When the (101) surface of La10S19 (P42/n) (ending in half a plane of S over LaS, from the bulk band edges) is calculated with HSE06, the E_vac − E_CBM is 3.88 eV.

We ran r2SCAN with HSE06 band edges on the Li_{Sr} defect in LiSr2(CN2)Br3 (Fd-3m) (in the growth that favours it most) (remark: further charges may be stable) and found that its defect formation enthalpy with the Fermi energy at midgap is 1.21 eV.

We ran r2SCAN+rVV10 on gadolinium bismuth iodide (GdBiI6) (C2) and found that its exfoliation energy normalised by in-plane area is 11.2 meV Å⁻², its exfoliation energy E_exf is 69 meV per atom and its interlayer binding energy for an energetically more favourable stacking is 11.5 meV Å⁻².

When a (10-11)-oriented intermetallic LaPt5 surface (P6/mmm) (Pt-terminated, with Pt and LaPt2 beneath) is calculated with r2SCAN, the work function φ is 4.84 eV.

We ran r2SCAN on the (0001) surface of BaCaAu2In2 (P-3m1) (ending in half a plane of Ba over AuIn) and found that its out-of-plane displacement of outer barium atoms (positive away from the slab centre) is -0.43 angstrom.

When a (1 1 0) slab of gallium oxide (GaO) (P41212) (O-terminated, with GaO beneath) is calculated with r2SCAN, the surface energy is 1.04 J m⁻².

We ran r2SCAN on the (11-21) surface of ThNiIn (P-62m) (ending in NiIn over Th and, on the other side, ending in 2 Ni over 2 Th) and found that its average surface formation energy is 1.24 J m⁻² and its tensile surface stress averaged over both faces and all in-plane directions is 1.6 N/m.

We ran r2SCAN with HSE06 band edges on the La_{Ca} defect in Ca4GeN4 (P21/c) (site 4e at 0.05 0.08 0.38, in the growth that favours it most) and found that its formation energy at the VBM for charge state +1 is -1.39 eV and its formation energy at the VBM for charge state 0 is 1.04 eV.